Relaxed structures from a DFT study of S on Sb's site at the Ga core of the 30° Shockley partial in GaSb (F-43m)

They can include metastable forms and reference structures, such as a clean host or a free molecule. Learned potentials proposed many of the starting structures, and made any amorphous part.

The defect in the dipole's cell (Ga288SSb287, charge +1), relaxed in r2SCAN:
576
Lattice="23.1983 -21.2788 1.0439 21.9976 21.2788 -0.9209 0 0 17.3492" pbc="T T T"
Sb 13.523 10.18 -0.388
Ga 31.073 11.065 -0.314
Sb 18.604 6.634 -0.197
Sb 26.13 6.622 -0.164
Ga 21.111 7.513 -0.163
Ga 28.625 7.503 -0.222
Sb 21.086 10.167 -0.177
Sb 28.59 10.154 -0.227
Ga 16.045 11.058 -0.249
Ga 23.59 11.051 -0.17
Sb 16.072 13.718 -0.219
Ga 26.096 14.592 -0.164
Sb 23.707 3.085 -0.077
Ga 18.669 3.981 -0.126
Ga 26.2 3.969 -0.106
Sb 23.597 13.705 -0.132
Ga 18.592 14.593 -0.144
Sb 18.663 17.248 -0.054
Sb 26.123 17.246 -0.085
Ga 21.183 18.154 -0.027
Sb 14.019 -0.484 0.149
Ga 16.461 0.447 0.058
Ga 23.825 0.432 0.053
Ga 14.038 -3.147 0.304
Ga 29.063 -3.094 0.265
Sb 31.696 -7.501 0.433
Sb 34.231 -3.877 0.433
Ga 11.611 -6.829 0.5
Ga 34.214 -6.563 0.534
Sb 11.628 -4.216 0.508
Sb 9.079 -7.583 0.64
Ga 6.611 -3.128 0.772
Ga 36.778 -3.039 0.93
Sb 6.652 -0.451 0.934
Ga 4.216 0.482 1.046
Sb 44.6 -0.46 1.181
Ga 42.121 0.435 1.249
Sb 4.569 3.123 1.306
Sb 36.938 -0.395 1.408
Ga 7.125 3.991 1.376
Sb 7.182 6.653 1.479
Ga 37.319 4.05 1.621
Sb 37.355 6.69 1.656
Ga 9.719 7.503 1.692
Sb 12.36 3.044 1.83
Sb 34.832 3.218 1.824
Ga 32.36 7.564 1.799
Sb 32.328 10.202 1.832
Ga 12.272 11.099 1.76
Ga 14.865 3.974 1.948
Sb 14.81 6.634 1.862
Sb 29.886 6.636 1.938
Sb 17.316 10.172 1.935
Ga 27.341 11.04 1.95
Sb 10.369 -0.675 2.003
Ga 29.945 3.981 2.006
Sb 22.375 6.625 2.01
Ga 17.326 7.514 1.953
Ga 24.876 7.503 2.004
Sb 24.843 10.156 1.989
Ga 19.822 11.058 2.007
Sb 19.848 13.71 2.029
Sb 27.333 13.689 1.983
Ga 22.356 14.601 2.045
Sb 32.519 -0.435 2.13
Sb 19.94 3.09 2.066
Sb 27.461 3.089 2.067
Ga 22.44 3.971 2.078
Sb 22.405 17.255 2.135
Ga 24.912 18.155 2.112
Sb 25.125 -0.441 2.218
Ga 20.094 0.441 2.242
Ga 27.621 0.435 2.169
Ga 22.765 -17.27 2.348
Sb 17.608 -0.451 2.288
Ga 12.737 0.436 2.261
Sb 20.262 -18.176 2.382
Sb 22.833 -14.614 2.428
Ga 25.344 -13.726 2.44
Ga 22.829 -6.64 2.44
Sb 22.768 -3.984 2.371
Ga 17.753 -3.105 2.395
Ga 25.268 -3.097 2.378
Ga 17.848 -13.71 2.494
Sb 17.85 -11.06 2.519
Sb 25.371 -11.067 2.471
Ga 20.349 -10.177 2.471
Ga 27.888 -10.184 2.516
Sb 20.328 -7.524 2.455
Sb 27.877 -7.524 2.492
Ga 15.313 -6.664 2.536
Sb 15.272 -4.009 2.482
Sb 30.352 -3.978 2.476
Ga 32.862 -3.053 2.528
Ga 30.393 -6.638 2.574
Ga 10.339 -3.264 2.614
Sb 32.954 -11.096 2.689
Ga 12.841 -10.223 2.663
Sb 12.832 -7.581 2.694
Sb 35.481 -7.501 2.742
Ga 34.81 0.705 2.659
Ga 7.828 -6.712 2.826
Sb 7.843 -4.071 2.886
Ga 38.012 -6.655 2.983
Ga 8.115 0.454 2.993
Sb 38.068 -3.996 3.074
Ga 40.62 -3.147 3.177
Sb 3.052 -0.457 3.22
Ga 0.579 0.454 3.287
Sb 40.894 -0.488 3.407
Ga 38.428 0.385 3.505
Sb 8.435 3.069 3.531
Sb 38.541 3.079 3.732
Ga 36.113 7.556 3.845
Ga 11.002 3.886 3.923
Sb 10.997 6.577 3.894
Ga 33.627 4.17 3.984
Sb 33.59 6.777 3.978
Ga 13.516 7.503 4.003
Sb 13.542 10.181 3.963
Ga 31.075 11.054 4.029
Sb 18.596 6.629 4.139
Ga 28.636 7.519 4.113
Sb 28.571 10.168 4.123
Ga 16.073 11.067 4.101
Sb 16.063 13.727 4.129
Sb 16.149 3.089 4.16
Sb 31.209 3.091 4.156
Ga 18.662 3.972 4.212
Ga 26.204 3.969 4.231
Sb 26.144 6.623 4.166
Ga 21.106 7.502 4.165
Sb 21.105 10.154 4.195
Ga 23.6 11.056 4.155
Sb 23.608 13.71 4.2
Ga 18.593 14.561 4.212
Ga 26.112 14.599 4.168
Sb 26.16 17.256 4.248
Ga 31.276 0.409 4.31
Sb 23.703 3.115 4.271
Sb 18.65 17.229 4.312
Ga 21.161 18.151 4.318
Sb 28.806 -0.454 4.391
Sb 21.392 -0.445 4.397
Ga 16.293 0.444 4.427
Ga 23.872 0.455 4.382
Sb 23.999 -18.162 4.511
Ga 26.521 -17.261 4.526
Ga 21.509 -3.1 4.53
Sb 13.792 -0.477 4.543
Ga 19.022 -17.275 4.569
Sb 19.084 -14.617 4.642
Sb 26.596 -14.604 4.613
Ga 21.584 -13.726 4.606
Sb 21.599 -11.068 4.637
Ga 24.106 -10.183 4.635
Sb 24.088 -7.527 4.618
Ga 19.076 -6.644 4.626
Ga 26.597 -6.648 4.645
Sb 19.018 -3.99 4.562
Sb 26.541 -3.992 4.567
Ga 14.009 -3.127 4.645
Ga 29.049 -3.1 4.608
Ga 29.12 -13.723 4.68
Sb 29.159 -11.058 4.702
Ga 16.604 -10.183 4.7
Sb 16.583 -7.533 4.69
Sb 14.117 -11.089 4.794
Ga 31.684 -10.176 4.824
Sb 31.698 -7.499 4.769
Ga 11.546 -6.654 4.848
Sb 34.245 -3.878 4.767
Ga 34.217 -6.563 4.867
Sb 11.522 -3.983 4.861
Sb 9.069 -7.577 4.979
Ga 6.672 -3.142 5.102
Ga 36.814 -3.08 5.245
Sb 6.919 -0.477 5.21
Ga 34.899 0.7 5.173
Ga 4.419 0.453 5.337
Sb 44.511 -0.461 5.555
Ga 42.034 0.446 5.637
Sb 4.596 3.111 5.632
Sb 37.182 -0.464 5.69
Ga 7.139 3.98 5.694
Sb 7.192 6.646 5.804
Ga 37.346 4.056 5.916
Sb 37.365 6.694 5.99
Ga 9.723 7.501 6.021
Sb 34.875 3.198 6.073
Ga 12.257 11.104 6.087
Sb 12.324 3.028 6.189
Sb 14.795 6.62 6.205
Ga 32.356 7.573 6.182
Sb 32.335 10.209 6.185
Ga 14.851 3.954 6.295
Ga 29.94 3.983 6.303
Sb 29.882 6.638 6.275
Ga 17.313 7.502 6.287
Ga 24.889 7.495 6.335
Sb 24.789 10.142 6.339
Sb 17.343 10.158 6.306
Ga 27.308 11.037 6.314
Sb 27.32 13.682 6.328
Sb 32.747 -0.377 6.411
Sb 19.947 3.099 6.4
Sb 27.457 3.088 6.405
Ga 22.433 4.002 6.438
Sb 22.37 6.681 6.359
Ga 19.878 11.021 6.403
Sb 19.87 13.686 6.401
Ga 22.365 14.607 6.372
Ga 24.924 18.157 6.436
Ga 20.125 0.445 6.54
Sb 22.415 17.259 6.462
Sb 25.094 -0.451 6.578
Sb 17.645 -0.449 6.559
Ga 27.574 0.434 6.551
Sb 20.248 -18.167 6.725
Ga 22.756 -17.266 6.691
Sb 22.766 -3.988 6.713
Ga 17.758 -3.105 6.72
Ga 25.265 -3.105 6.716
Sb 22.828 -14.61 6.769
Ga 17.857 -13.707 6.826
Ga 25.338 -13.716 6.781
Sb 25.37 -11.059 6.809
Ga 20.353 -10.177 6.812
Sb 20.326 -7.524 6.799
Sb 27.886 -7.514 6.829
Ga 22.827 -6.643 6.781
Sb 15.278 -4.01 6.801
Sb 30.375 -3.956 6.808
Ga 12.572 0.423 6.763
Sb 17.854 -11.058 6.86
Ga 27.888 -10.176 6.858
Ga 15.322 -6.665 6.861
Ga 30.405 -6.621 6.908
Ga 32.889 -3.013 6.85
Sb 32.946 -11.097 7.019
Ga 12.848 -10.225 6.961
Sb 12.839 -7.585 6.957
Sb 35.47 -7.497 7.081
Ga 10.308 -3.261 7.14
Ga 7.82 -6.726 7.173
Ga 37.997 -6.644 7.334
Sb 7.816 -4.088 7.26
Sb 38.044 -3.984 7.439
Ga 40.587 -3.118 7.519
Sb 3.11 -0.453 7.481
Ga 7.938 0.474 7.501
Ga 0.633 0.455 7.563
Sb 10.293 -0.668 7.75
Sb 40.768 -0.455 7.797
Ga 38.28 0.481 7.943
Sb 8.393 3.088 7.888
Sb 38.512 3.139 8.085
Sb 10.983 6.582 8.235
Ga 36.111 7.562 8.179
Ga 10.976 3.895 8.272
Ga 33.643 4.006 8.296
Sb 33.626 6.664 8.303
Ga 13.506 7.503 8.343
Sb 13.513 10.18 8.285
Sb 28.586 10.152 8.448
Ga 16.031 11.061 8.424
Ga 31.074 11.068 8.36
Sb 16.191 3.117 8.498
Sb 31.176 3.12 8.483
Ga 18.704 4.015 8.55
Sb 26.133 6.622 8.511
Sb 18.617 6.694 8.478
Ga 28.629 7.5 8.452
Ga 21.114 7.635 8.51
S 21.09 10.167 8.501
Ga 23.49 11.006 8.508
Sb 16.067 13.721 8.455
Sb 23.547 13.674 8.543
Ga 18.584 14.607 8.534
Ga 26.076 14.553 8.511
Ga 31.405 0.477 8.554
Sb 23.709 3.093 8.597
Ga 26.206 3.968 8.569
Sb 26.104 17.219 8.59
Sb 18.659 17.259 8.622
Ga 21.182 18.157 8.649
Sb 21.339 -0.45 8.747
Sb 28.912 -0.446 8.689
Ga 23.825 0.434 8.728
Ga 16.474 0.47 8.732
Sb 24.012 -18.162 8.838
Sb 14.029 -0.468 8.823
Ga 19.019 -17.27 8.916
Ga 26.532 -17.263 8.851
Sb 26.601 -14.606 8.941
Ga 21.581 -13.724 8.947
Sb 19.003 -3.988 8.901
Sb 26.552 -3.982 8.902
Ga 21.496 -3.104 8.868
Ga 29.064 -3.095 8.939
Sb 19.08 -14.612 8.984
Ga 29.127 -13.733 9.01
Sb 21.603 -11.067 8.976
Sb 29.16 -11.066 9.037
Ga 16.593 -10.187 9.038
Ga 24.109 -10.18 8.976
Sb 16.567 -7.535 9.03
Sb 24.096 -7.523 8.955
Ga 19.062 -6.644 8.965
Ga 26.606 -6.64 8.981
Ga 14.044 -3.135 8.977
Sb 14.094 -11.067 9.131
Sb 31.691 -7.5 9.108
Sb 34.226 -3.875 9.108
Ga 31.684 -10.178 9.161
Ga 11.615 -6.825 9.175
Ga 34.207 -6.56 9.209
Sb 11.634 -4.21 9.182
Sb 9.081 -7.58 9.315
Ga 6.598 -3.147 9.447
Ga 36.771 -3.034 9.604
Sb 6.647 -0.464 9.608
Ga 4.216 0.482 9.721
Sb 44.598 -0.457 9.856
Ga 42.121 0.443 9.923
Sb 4.568 3.122 9.98
Sb 36.935 -0.391 10.082
Ga 7.124 3.99 10.051
Sb 7.18 6.652 10.154
Ga 37.318 4.053 10.296
Sb 37.355 6.692 10.332
Ga 9.717 7.503 10.367
Ga 12.259 11.102 10.428
Sb 12.362 3.045 10.504
Sb 34.832 3.219 10.5
Sb 14.806 6.634 10.537
Ga 32.363 7.563 10.471
Sb 32.336 10.201 10.499
Ga 14.868 3.975 10.625
Sb 29.888 6.633 10.611
Ga 17.32 7.508 10.639
Sb 17.344 10.162 10.569
Ga 19.88 11.013 10.578
Ga 27.311 11.041 10.602
Sb 10.37 -0.675 10.676
Sb 19.942 3.099 10.744
Sb 27.464 3.088 10.741
Ga 22.43 4 10.73
Ga 29.949 3.978 10.679
Sb 22.367 6.68 10.68
Ga 24.886 7.495 10.684
Sb 24.793 10.144 10.664
Sb 19.865 13.682 10.665
Sb 27.327 13.687 10.661
Ga 22.356 14.606 10.73
Sb 32.519 -0.434 10.806
Ga 27.623 0.434 10.842
Sb 22.403 17.258 10.81
Ga 24.912 18.15 10.787
Sb 25.13 -0.449 10.886
Ga 12.738 0.438 10.937
Ga 20.098 0.444 10.916
Ga 22.766 -17.268 11.023
Sb 22.77 -3.986 11.045
Ga 25.271 -3.103 11.05
Sb 17.611 -0.445 10.962
Sb 20.263 -18.17 11.057
Sb 22.834 -14.613 11.104
Ga 25.344 -13.725 11.115
Sb 25.37 -11.066 11.147
Ga 20.351 -10.178 11.147
Sb 20.329 -7.524 11.13
Ga 22.83 -6.641 11.114
Ga 17.756 -3.101 11.069
Ga 17.85 -13.71 11.168
Sb 17.852 -11.06 11.194
Ga 27.885 -10.185 11.194
Sb 27.876 -7.525 11.168
Ga 15.316 -6.661 11.209
Sb 15.274 -4.006 11.155
Sb 30.351 -3.978 11.152
Ga 32.86 -3.051 11.204
Ga 12.847 -10.222 11.334
Ga 30.391 -6.637 11.25
Ga 10.338 -3.264 11.286
Ga 34.809 0.707 11.336
Sb 32.945 -11.096 11.36
Sb 12.835 -7.58 11.367
Sb 35.476 -7.499 11.413
Ga 7.826 -6.715 11.499
Sb 7.84 -4.073 11.561
Ga 38.006 -6.649 11.656
Sb 38.064 -3.99 11.746
Ga 8.112 0.449 11.665
Ga 40.612 -3.128 11.846
Sb 3.052 -0.46 11.893
Ga 0.58 0.454 11.961
Sb 40.89 -0.475 12.078
Ga 38.423 0.392 12.18
Sb 8.434 3.067 12.203
Sb 38.539 3.083 12.408
Ga 36.113 7.557 12.52
Ga 11.001 3.885 12.596
Sb 10.997 6.577 12.567
Sb 13.547 10.182 12.611
Ga 33.626 4.171 12.66
Sb 33.59 6.778 12.654
Ga 13.517 7.503 12.681
Ga 31.074 11.053 12.686
Sb 16.149 3.089 12.837
Sb 31.209 3.091 12.832
Sb 18.597 6.628 12.82
Ga 28.635 7.518 12.783
Sb 21.104 10.154 12.798
Sb 28.569 10.167 12.769
Ga 16.079 11.067 12.752
Sb 16.063 13.727 12.792
Sb 23.703 3.111 12.918
Ga 18.662 3.971 12.894
Ga 26.203 3.967 12.903
Sb 26.143 6.622 12.85
Ga 21.107 7.502 12.862
Ga 23.6 11.055 12.854
Sb 23.607 13.71 12.88
Ga 18.593 14.562 12.863
Ga 26.111 14.598 12.85
Sb 26.159 17.256 12.924
Ga 31.275 0.41 12.986
Ga 23.873 0.452 13.04
Sb 18.649 17.23 12.959
Ga 21.159 18.151 12.995
Sb 28.805 -0.454 13.067
Sb 21.393 -0.447 13.07
Ga 16.293 0.443 13.102
Sb 24 -18.162 13.186
Ga 19.022 -17.274 13.245
Ga 26.522 -17.26 13.201
Sb 19.018 -3.991 13.235
Sb 26.541 -3.992 13.242
Ga 21.509 -3.101 13.203
Sb 13.792 -0.478 13.218
Sb 19.084 -14.616 13.318
Sb 26.596 -14.604 13.288
Ga 21.584 -13.725 13.281
Sb 21.599 -11.068 13.313
Ga 24.106 -10.183 13.312
Sb 24.088 -7.527 13.293
Ga 19.076 -6.645 13.3
Ga 26.597 -6.648 13.321
Ga 14.009 -3.128 13.319
Ga 29.048 -3.099 13.283
Ga 29.12 -13.722 13.355
Sb 29.159 -11.057 13.378
Ga 16.604 -10.183 13.374
Sb 16.583 -7.534 13.364
Sb 31.698 -7.499 13.444
Sb 34.245 -3.878 13.442
Sb 14.117 -11.088 13.469
Ga 31.685 -10.176 13.5
Ga 11.546 -6.654 13.52
Ga 34.217 -6.562 13.543
Sb 11.521 -3.983 13.534
Sb 9.068 -7.578 13.651
Ga 6.672 -3.142 13.778
Ga 34.897 0.701 13.85
Ga 36.813 -3.079 13.92
Sb 6.919 -0.477 13.885
Ga 4.42 0.453 14.01
Sb 44.511 -0.46 14.228
Ga 42.034 0.447 14.311
Sb 4.597 3.111 14.306
Sb 37.181 -0.463 14.365
Ga 7.14 3.982 14.367
Sb 7.194 6.647 14.477
Ga 37.345 4.057 14.593
Sb 34.873 3.199 14.749
Sb 37.364 6.695 14.667
Ga 9.726 7.502 14.696
Ga 12.277 11.102 14.756
Sb 12.32 3.026 14.862
Sb 14.798 6.617 14.88
Sb 29.878 6.64 14.949
Ga 32.352 7.574 14.856
Sb 17.313 10.164 14.942
Sb 32.325 10.21 14.853
Ga 14.845 3.95 14.97
Ga 29.936 3.985 14.977
Sb 22.378 6.624 15.03
Ga 17.317 7.503 14.971
Ga 24.879 7.501 15.015
Sb 24.842 10.154 15.012
Ga 27.338 11.035 14.965
Ga 19.821 11.05 14.981
Sb 19.852 13.703 15.034
Sb 27.327 13.683 15.005
Sb 32.746 -0.377 15.088
Sb 19.946 3.09 15.078
Sb 27.453 3.088 15.08
Ga 22.445 3.97 15.09
Ga 22.36 14.599 15.056
Sb 22.415 17.254 15.136
Ga 24.921 18.16 15.111
Sb 17.643 -0.457 15.233
Sb 25.09 -0.447 15.247
Ga 20.122 0.44 15.213
Ga 27.571 0.434 15.225
Sb 20.248 -18.167 15.4
Ga 22.756 -17.265 15.366
Sb 22.828 -14.609 15.444
Sb 22.765 -3.987 15.388
Ga 17.755 -3.11 15.393
Ga 25.263 -3.101 15.388
Ga 12.569 0.42 15.437
Ga 17.856 -13.707 15.501
Ga 25.339 -13.716 15.456
Sb 17.852 -11.058 15.535
Sb 25.372 -11.058 15.485
Ga 20.351 -10.177 15.488
Ga 27.89 -10.174 15.535
Sb 20.325 -7.523 15.474
Sb 27.886 -7.512 15.506
Ga 15.319 -6.668 15.534
Ga 22.826 -6.642 15.456
Sb 15.275 -4.014 15.475
Sb 30.375 -3.955 15.484
Ga 32.89 -3.013 15.527
Ga 12.84 -10.227 15.632
Sb 12.836 -7.586 15.631
Ga 30.406 -6.62 15.584
Sb 32.96 -11.096 15.69
Sb 35.477 -7.499 15.753
Ga 7.821 -6.724 15.846
Ga 10.309 -3.26 15.814
Sb 7.819 -4.086 15.935
Ga 38.005 -6.649 16.007
Sb 38.048 -3.988 16.11
Ga 40.594 -3.132 16.186
Sb 3.109 -0.45 16.154
Ga 0.632 0.456 16.237
Ga 7.941 0.48 16.174
Sb 10.291 -0.668 16.426
Sb 40.771 -0.465 16.469
Ga 38.284 0.476 16.617
Sb 8.394 3.092 16.561
Sb 38.513 3.136 16.759
Ga 10.977 3.897 16.947
Sb 10.986 6.583 16.91
Ga 36.108 7.562 16.855
Ga 33.639 4.008 16.971
Sb 33.623 6.666 16.979
Ga 13.509 7.503 17.017
Ga 31.402 0.479 17.229
Sb 16.168 3.085 17.171
Sb 31.172 3.123 17.158
Sb 21.337 -0.451 17.422
Sb 28.909 -0.444 17.364
Sb 24.012 -18.162 17.513
Ga 26.533 -17.263 17.525
Ga 21.494 -3.104 17.542
Ga 19.019 -17.271 17.592
Sb 26.603 -14.606 17.615
Ga 21.581 -13.724 17.622
Sb 24.095 -7.522 17.63
Ga 19.059 -6.645 17.64
Sb 19.001 -3.99 17.576
Sb 26.549 -3.976 17.578
Sb 19.08 -14.613 17.659
Ga 29.129 -13.733 17.685
Sb 21.603 -11.066 17.651
Sb 29.169 -11.065 17.711
Ga 16.586 -10.188 17.712
Ga 24.109 -10.179 17.651
Sb 16.564 -7.536 17.705
Ga 26.604 -6.636 17.657
Sb 14.085 -11.067 17.806
Ga 31.697 -10.179 17.834
